Formula; Symmetry; Case; Functional; Result
1T-HfSe2; P-3m1; -3% biaxial strain in the (0001) plane; LDA; "E_strained − E_unstrained 19.58 meV/atom; average in-plane normal stress (+ tensile, − compressive) -4.575 GPa"
indium aluminum arsenide InAl3As4; Amm2; (010) biaxial strain, ε_∥ = -1.5%, ε_⊥ = 0; GGA-PBEsol; "E_strained − E_unstrained 5.688 meV/atom; average in-plane normal stress (+ tensile, − compressive) -2.571 GPa"
wurtzite CdTe; -; uniaxial ε_[0001] = -1.5%, ε_⊥ = 0; PBE+D3(BJ); "E_strained − E_unstrained 1.620 meV/atom; uniaxial stress σ (positive in tension) -1.045 GPa"
Mg2AsCl; P3m1; -2.4% biaxial strain in the (0001) plane; GGA-PBEsol; "E_strained − E_unstrained 9.023 meV/atom; average in-plane normal stress (+ tensile, − compressive) -2.711 GPa"
cesium zinc chloride Cs4ZnCl6; Im-3m; uniaxial ε_[001] = +3%, ε_⊥ = 0; GGA-PBEsol; "E_strained − E_unstrained 1.257 meV/atom; uniaxial stress σ (positive in tension) 0.563 GPa"
gallium aluminum arsenide Ga3AlAs4; P-4m2; +1% biaxial strain parallel to (001); GGA-PBE; "E_strained − E_unstrained 1.543 meV/atom; average in-plane normal stress (+ tensile, − compressive) 1.030 GPa"
Mg2 O6 Si1 Sn1; R3; +1.2% uniaxial strain parallel to [0001]; rigid-ion Morse (force field); "E_strained − E_unstrained 1.045 meV/atom; uniaxial stress σ (positive in tension) 2.686 GPa"
intermetallic Fe2CoPd; P4/mmm; (001) biaxial strain, ε_∥ = -4.5%, ε_⊥ = 0; PET-OMat-S (machine-learned potential); "E_strained − E_unstrained 36.06 meV/atom; average in-plane normal stress (+ tensile, − compressive) -1.812 GPa"
alpha-quartz GeO2; -; -2% biaxial strain parallel to (10-10); GGA-PBE; "E_strained − E_unstrained 3.481 meV/atom; average in-plane normal stress (+ tensile, − compressive) -1.655 GPa"
C1 Na1 O3 Rb1; P3m1; -0.5% uniaxial strain parallel to [0001]; GGA-PBEsol; "E_strained − E_unstrained 0.062 meV/atom; uniaxial stress σ (positive in tension) -0.155 GPa"
Ni2Ge; Pnma; +1% biaxial strain in the (100) plane, other dimensions held; PET-MAD-S 1.6 (machine-learned potential); "E_strained − E_unstrained 2.889 meV/atom; average in-plane normal stress (+ tensile, − compressive) 3.907 GPa"
strontium lead oxide Sr2PbO4; Pbam; uniaxial ε_[100] = +1.5%, ε_⊥ = 0; PET-OMat-S (machine-learned potential); "E_strained − E_unstrained 1.928 meV/atom; uniaxial stress σ (positive in tension) 2.477 GPa"